Simulation summary

Formula & Symmetry & Functional & Result \\
\hline
tetragonal CrHfN2 & I41/amd, #141 & r2SCAN & ρλ along the worst axis 23.8 ×10⁻¹⁶ Ω m²; spin polarisation of the current -34 % \\
orthorhombic RbEuHgSe3 & Cmcm, #63 & r2SCAN+rVV10 & N(E_F) 0.49 per eV per atom \\
monoclinic AgIn5Sn & C2/c, #15 & r2SCAN & number of electrons in occupied 4d states per Ag atom 9.8; DOS-weighted average of E − E_F over occupied Ag 4d states -5.25 eV; number of electrons in occupied 5s states per In atom 1.3; DOS-weighted average of E − E_F over occupied In 5s states -4.83 eV; number of electrons in occupied 5p states per In atom 1.8; DOS-weighted average of E − E_F over occupied In 5p states -3.51 eV \\
tetragonal Sc2CoNi & P4/mmm, #123 & r2SCAN & ε_2 at 3 eV excluding the intraband (Drude) term 14; ε_2 at 5 eV excluding the intraband (Drude) term 9.7 \\
monoclinic Yb3Os2O10 & C2/m, #12 & r2SCAN & unscreened plasma frequency 0.54 eV; rms Fermi velocity ⟨v_F²⟩^(1/2) 0.40 ×10⁵ m/s; ρλ 81.4 ×10⁻¹⁶ Ω m²; lowest free-carrier plasma energy 0.34 eV; largest principal plasma frequency 0.67 eV; ρλ along the most favorable axis 54.5 ×10⁻¹⁶ Ω m² \\
orthorhombic Li3Au3Zn2 & Immm, #71 & r2SCAN & closest Au–Zn contact distance 2.68 Å; closest Li–Zn contact distance 2.73 Å; closest Li–Au contact distance 2.74 Å \\
LuIrSn & P-62m & r2SCAN & number of electrons in occupied 5s states per Sn atom 1.3; DOS-weighted average of E − E_F over occupied Sn 5s states -8.08 eV; number of electrons in occupied 5p states per Sn atom 2.8; DOS-weighted average of E − E_F over occupied Sn 5p states -3.36 eV \\
tetragonal Ni6GeS2 & I4mm, #107 & r2SCAN & closest Ni–S contact distance 2.12 Å; closest Ni–Ge contact distance 2.49 Å \\